Calculations on Cu2ZnSnSe3S (space group P1, No. 1) with r2SCAN meta-GGA yield an average QTAIM charge of Cu of 0.45 e, an average QTAIM charge of Zn of 0.84 e, an average QTAIM charge of Sn of 1.29 e, an average QTAIM charge of Se of -0.72 e and an average QTAIM charge of S of -0.88 e. With r2SCAN meta-GGA, we obtain for CaY5Se6 (space group C2/m, No. 12) a density of electronic states at ε_F of 0.42 per eV per atom. With r2SCAN meta-GGA, we obtain for BaCa2Ag6 (space group P6/mmm) a N_5d(E_F) of Ba in states/(eV·Ba atom) of 0.61, a N_3d(E_F) of Ca in states/(eV·Ca atom) of 0.39 and a N_4d(E_F) of Ag in states/(eV·Ag atom) of 0.027. Calculations on NaTiVS4 (space group Cm) with r2SCAN meta-GGA yield a C44 of 39.9 GPa, a C55 of 10.8 GPa, a C66 of 12.5 GPa, a C15 of 1.7 GPa, a C25 of -0.7 GPa and a C35 of -13.2 GPa. With r2SCAN meta-GGA, we obtain for Ni8GaAs2 (space group Immm, No. 71) (remark: metallic, and in good metals electrons carry most of the heat) a ratio of bulk to shear moduli (K/G) of 2.79, a speed of longitudinal sound waves of 5.61 km s⁻¹, a shear wave velocity of 2.77 km s⁻¹, a mean sound velocity v_m of 3.11 km s⁻¹, a Debye temperature θ_D of 408 K and a minimum lattice thermal conductivity of 1.2 W/mK. With r2SCAN meta-GGA, we obtain for V6CrCo (space group Pm-3, No. 200) an ε″ (interband, 3 eV) of 18 and an ε″ (interband, 5 eV) of 11. With r²SCAN+rVV10, we obtain for Sn3SbTe2 (space group I4mm, No. 107) a C11 of 89.4 GPa, a C12 of 54.2 GPa, a C13 of 8.3 GPa, a C33 of 71.2 GPa, a C44 of 9.3 GPa and a C66 of 54.3 GPa. With HSE06 hybrid DFT, we obtain for Ca10Al3Ti4Ta3Si10O50 (space group P-1, No. 2) a calculated energy gap of 4.62 eV.